First-principles data

orthorhombic Mn2O5P (Pnnm) was studied in r2SCAN+U shifted to the HSE06 gap, where its theoretical onset energy in excess of the band gap E_g equals 0.00 eV, its photon energy at which the direct absorption coefficient reaches 10 μm⁻¹ equals 1.82 eV, its coefficient of direct absorption for 589 nm light equals 18 per μm and its limiting efficiency of a 0.5-micrometre-thick solar cell based on the direct absorption spectrum equals 24.9 %.
Within DFT (r2SCAN), perovskite-type Rh3DyB is found to have an average Bader charge of Dy of 1.65 e, an average Bader charge of Rh of -0.53 e and an average Bader charge of B of -0.06 e.
monoclinic Rh2Ca5 (C2/c) was studied in DFT (r2SCAN), where its cell volume per atom equals 28 Å³/atom.
orthorhombic Bi2CrTi8 (Immm) was studied in DFT (r2SCAN), where its magnetic moment per atom equals 0.0 Bohr magnetons per atom.